DFT results

formula  case  theory  remark  isotropic part of the nitrogen-14 hyperfine tensor [MHz]  ¹⁴N anisotropic hyperfine constant b (A∥ = a + 2b) [MHz]
c-boron nitride  defect pair of a substitutional Si impurity at the B site and a substitutional Si impurity at the B site, charge +1, spin 1/2, about C2v symmetry, nucleus: N with 3 B at 1.57 Å and 1 Si at 1.73 Å, 1.73 Å from the atom with the most spin, mean of 2 alike  r2SCAN on HSE06 geometries  in a test radical the isotropic part was over 25% off the all-electron value  12.1  0.35